Simulation summary

gas-phase dissociative electron attachment e⁻ + Zr(NEtMe)3 → Zr(NEtMe)2 + NEtMe⁻; PBE0-D3(BJ)//ωB97X-D3(BJ) (remark: not checked against measurements; a ground state's spin is unsure); thermochemical threshold E<sub>th</sub>(0 K): 3.25 eV
hydroxylated monoclinic HfO2(-111), with 2.3 terminal OH and 2.3 bridging OH per nm², C atom (bonded to 3 H and C; one of 4 alike) of intact adsorbed SiH3(NiPr2), coverage 0.76 per nm²; PBEsol ΔSCF on r2SCAN+rVV10 geometries (remark: its lab check passed, but had no case like this); C 1s binding energy (referenced to the vacuum level of the adsorbate-free surface, calibrated to one measured line): 289.54 eV
amorphous Ta2O5 with 4.7 OH per nm², reaction [C2H5O]* + Ru(tmm)(CO)3 → [C2H5O]Ru(tmm)(CO)2* + CO (Ru(tmm)(CO)3 = tricarbonyl(trimethylenemethane)ruthenium) at a full inhibitor layer of ethanol (bound by EtOH + OH* → C2H5O* + H2O; 4.7 per nm²), less one molecule per cell,, 1.27 nm² cell; r2SCAN+rVV10 (remark: not checked against measurements; an unconfirmed saddle; one patch of a glass that a learned potential made; the slab has a lower form); E<sub>TS</sub> relative to the separated reactants: 1.22 eV; transition-state energy relative to the adsorbed state: 1.88 eV
gas-phase electron-impact dissociative ionization Rh(CO)(NH<sub>3</sub>) + e⁻ → NH<sub>3</sub>⁺ + Rh(CO) + 2e⁻; ωB97M-V//ωB97X-D3(BJ) (remark: not checked against measurements); thermochemical threshold E<sub>th</sub>(0 K): 11.37 eV
H<sub>2</sub> adsorbed on the Ir(111) surface precovered with 7.8 × 10^14 CH/cm², 1.03 nm² surface supercell; rev-vdW-DF2 (remark: this method missed its lab check on clean surfaces); adsorption energy ΔE<sub>ads</sub> (exothermic negative): -0.13 eV; change in adsorbate binding energy from the clean surface (positive = weakened, negative = strengthened): -0.08 eV
substitutional Cu on the N site (Cu_N) in freestanding monolayer h-BN; dielectric-dependent range-separated hybrid r2SCAN; preferred charge state when the Fermi level lies at the middle of the band gap: 0.00 e; largest stable q (signed): 2 e; lower limit of the stable charge-state range: -1 e
Sc-doped monoclinic Hf<sub>0.5</sub>Zr<sub>0.5</sub>O<sub>2</sub> (P21/c) with Sc on 12.5% of cation sites and charge-compensating vacancies on 3.12% of O sites, on a (001) polar-phase template at 0% epitaxial strain, in its own energetically favored orientation, one Hf<sub>14</sub>Zr<sub>14</sub>Sc<sub>4</sub>O<sub>62</sub> quasirandom configuration; DFT-LDA (remark: not checked against measurements); shortest pseudocubic lattice parameter: 5.006 Å; length of the middle pseudocubic axis: 5.142 Å; maximum pseudocubic lattice parameter: 5.244 Å
bcc Mo(110) / 7.5 C atoms per nm² / CsCl-type NiAl(110) junction, bottom layer named first, 9:6 surface-cell coincidence, residual strain ≤ 2.5%, close-packed rows at 16° to those of the preceding crystal; r2SCAN meta-GGA (remark: this method missed its lab check; an idealized interface); work of separation for the easiest cleavage plane: 3.29 J/m2
4H-SiC(000-1) with one C–H bond at every outermost C atom, band of the C-H stretch of CH bonded to three Si (12 modes per cell), 1.0 nm² supercell; rev-vdW-DF2; harmonic freq. (intensity-weighted avg.): 2903 cm^-1
PF<sub>2</sub>* on Al-terminated RuAl(100); RPBE//rev-vdW-DF2 (remark: the same calculation in rev-vdW-DF2 missed its lab check; some starts fell apart, so it may be short-lived); formation energy w.r.t. HF(g) + PH<sub>3</sub>(g) + H<sub>2</sub>(g): -1.04 eV
hydroxylated α-cristobalite SiO<sub>2</sub>(101) with 4.9 single silanols per nm², etch step (*O)3SiF + HF(g) → (*O)2SiF2 + *OH (HF breaking the Si-O back bond, with a neighbouring group of the surface as the proton's relay), surface unit cell of 1.63 nm²; ωB97M-V//r2SCAN+rVV10 with a CCSD(T) cluster correction (remark: not checked against measurements); initial-state adsorption energy E<sub>ads</sub> (negative values indicate binding): -0.59 eV; product energy with respect to the separated reactants: 0.31 eV
one Pb atom on free-standing monolayer 1T-PtS2 with two S vacancies, one in each face and as close as they can be; r2SCAN+rVV10 (remark: this method missed its lab check; the empty opening is metastable); E<sub>ads</sub> at the most favorable site, referenced to the isolated atom, positive for binding: 4.01 eV; energy at the top of the pass-through barrier, relative to the atom far from the sheet: -2.00 eV; energy of the Pb atom at its global minimum site, bulk Pb as reference: -0.91 eV; formation energy of the pass-through transition state, referenced to bulk Pb: 1.10 eV
TiSi [Pnma], 0.2 at.% excess Si; PBEsol + transition-state theory with r2SCAN vibrations (remark: the same calculation in r2SCAN missed its lab check on diffusion in compounds; leaves out a mechanism that could be faster; a lower path may exist); E<sub>a</sub> of the formula-unit net-transport diffusivity (not tracer) at 300 °C, ∥ c: 4.10 eV; log10 of the mass-transport (not tracer) diffusion coefficient of whole formula units in cm²/s at 100 °C along the c axis: -56.9; log10 of the mass-transport (not tracer) diffusion coefficient of whole formula units in cm²/s at 300 °C along the c axis: -37.6; log10 of the mass-transport (not tracer) diffusion coefficient of whole formula units in cm²/s at 400 °C along the c axis: -32.2
gas-phase ion-pair formation e⁻ + Rh(thd) → Rh⁺ + thd⁻ + e⁻, thd: 2,2,6,6-tetramethyl-3,5-heptanedionato; PBE0-D3(BJ)//ωB97X-D3(BJ) (remark: not checked against measurements; a ground state's spin is unsure; an atom's spin-orbit lowering may be too small); thermochemical threshold E<sub>th</sub>(0 K): 8.04 eV
single Al adatom on clean TiN(100); transition-state theory on r2SCAN+rVV10 (remark: this method missed its lab check on barriers); adatom hop rate per path along the easy diffusion direction at 25 °C: 16 s⁻¹; adatom hop rate per path along the easy diffusion direction at 100 °C: 3100 s⁻¹; adatom hop rate per path along the easy diffusion direction at 250 °C: 1.3e+06 s⁻¹; adatom hop rate per path along the easy diffusion direction at 400 °C: 3.5e+07 s⁻¹
gas-phase dissociative electron attachment e⁻ + AsCl2(NHtBu) → AsCl(NHtBu) + Cl⁻; r2SCAN-D4//ωB97X-D3(BJ) (remark: not checked against measurements); thermochemical threshold E<sub>th</sub>(0 K): -0.24 eV